{"formula": "hexagonal BeZrB", "sg": "P63/mmc", "xc": "phonons alone in PBEsol, at 300 K", "300 K mean free path of conduction electrons [nm]": 7.3}
{"formula": "cubic Pt2Ra", "sg": "Fd-3m", "xc": "r²SCAN", "formation energy per atom [eV/atom]": -0.69}